DFT results

KBaGa (P-3m1) | PBEsol | modulus of rigidity (G) 5 GPa | Young modulus 14 GPa
MgAg5Al2(105) slab (Immm) | r2SCAN (remark: perhaps lowered by a distortion) | γ_surf 0.71 J m-2
Mg2NiTa2O8 (C2/c) | r2SCAN+U (remark: the magnetic order is undecided) | largest atom-resolved magnetic moment 1.72 Bohr magnetons | saturation magnetization 0.16 T | energetic preference for ferromagnetism over the lowest-lying alternative ordering 0.0 meV per magnetic atom
ordered CdTe0.25S0.75 (R3m) | r2SCAN | mass density 5.06 g/cm3 | energy above the convex hull of competing phases 40 meV per atom | atomisation energy per atom 2.64 eV per atom
L12 YbIn3(221) slab | r2SCAN | γ_surf 0.86 J m-2
Sm2PdAs2 (P6_3/mmc) | r2SCAN | intraband plasma energy at the r2SCAN level 1.92 eV | ρ(300 K) for 8 nm × 8 nm wire from r2SCAN 141.7 uOhm cm | Ziman resistivity ρ_e-ph at T = 77 K 25.46 uOhm cm | electron transport lifetime τ_tr at 300 K (Drude model, r2SCAN) 11.3 fs | temperature coefficient of the phonon-limited resistivity at 300 K in r2SCAN 0.344 % per K | resistivity ratio of the least conductive to the most conductive direction at the r2SCAN level 4.03
Y3RuI3 (P2_1/m) | r2SCAN, with independent particles | thin-film extinction coefficient (k) at λ = 365 nm 1.30 | film refractive index at 365 nm 2.55
Lu3AlO6 (R-3) | DD-r2SCANH with spin-orbit coupling | energy by which the lowest direct gap exceeds the band gap with the DD-r2SCANH functional 0.16 eV